DFT results

formula	case	functional	remark	result
a-InGaZnO4 (cooling rate 270 K/ps)	Zn atom (bonded to 3 O and 1 H; to 4 O without the defect; 1.97 Å from the defect) at an O vacancy holding one H (charge -1; as H on metal; the missing O was bonded to 1 In, 1 Ga and 2 Zn; nearest metals Ga at 1.9 Å, In at 2.2 Å, Zn at 2.2 Å, Zn at 2.7 Å and Zn at 3.6 Å)	DFT-r2SCAN	such values missed their lab check; a learned potential made the glass; it may ionize in a larger cell; metals trap two of the electrons, and in HSE06 such forms are almost never as stable as charge +1	quadrupole coupling C_Q of ⁶⁷Zn -34.4 MHz; field-gradient asymmetry η 0.56
amorphous In-Ga-Zn-O (In:Ga:Zn = 1:1:4)	Zn atom (bonded to 4 O at 1.89 to 2.08 Å), pristine, quenched model 4	r2SCAN with semicore states	such values missed their lab check; a learned potential made the glass	quadrupole coupling C_Q of ⁶⁷Zn -21.6 MHz
amorphous In-Ga-Zn-O (In:Ga:Zn = 2:1:1)	Zn atom (bonded to 5 O; 2.82 Å from the defect) at interstitial H (charge +1; as a hydroxyl; nearest metals Zn at 2.4 Å, Ga at 2.5 Å, In at 2.7 Å, Zn at 2.8 Å and Ga at 3.1 Å)	DFT-r2SCAN	such values missed their lab check; a learned potential made the glass; the sign means little, as η is near 1	quadrupole coupling C_Q of ⁶⁷Zn 17.3 MHz; field-gradient asymmetry η 0.92
amorphous In-Zn oxide (In:Zn = 1:1)	Zn atom (bonded to 4 O at 1.87 to 2.09 Å), defect-free, quenched sample 4	LAK on r2SCAN geometries	such values missed their lab check; a learned potential made the glass	quadrupole coupling C_Q of ⁶⁷Zn 29.1 MHz
amorphous In-Zn oxide (In:Zn = 2:1)	Zn atom (bonded to 4 O; 3.39 Å from the defect) at interstitial H (charge -1; as H on metal; nearest metals In at 1.8 Å, In at 2.1 Å, In at 2.7 Å, Zn at 3.1 Å and Zn at 3.4 Å)	LAK on r2SCAN geometries	such values missed their lab check; a learned potential made the glass; usually not the lowest form at this charge	quadrupole coupling C_Q of ⁶⁷Zn 22.0 MHz
amorphous In-Ga-Zn-O (In:Ga:Zn = 2:1:2)	Zn atom (bonded to 4 O; 2.27 Å from the defect) at interstitial H (charge -1; as H on metal; nearest metals Zn at 1.5 Å, Zn at 1.9 Å, Zn at 2.3 Å, In at 2.7 Å and Zn at 3.3 Å)	HSE06 on r2SCAN geometries	such values missed their lab check; a learned potential made the glass; usually not the lowest form at this charge; includes a lasting rearrangement of the glass	quadrupole coupling C_Q of ⁶⁷Zn 25.1 MHz
amorphous In-Ga-Zn oxide (In:Ga:Zn = 4:2:3)	Zn atom (bonded to 5 O; 3.66 Å from the defect) at interstitial H (charge +1; as a hydroxyl; nearest metals Zn at 2.3 Å, In at 2.4 Å, Ga at 2.5 Å, Zn at 2.7 Å and In at 3.0 Å)	LAK on r2SCAN geometries	such values missed their lab check; a learned potential made the glass; includes a lasting rearrangement of the glass; the sign means little, as η is near 1	quadrupole coupling C_Q of ⁶⁷Zn -6.9 MHz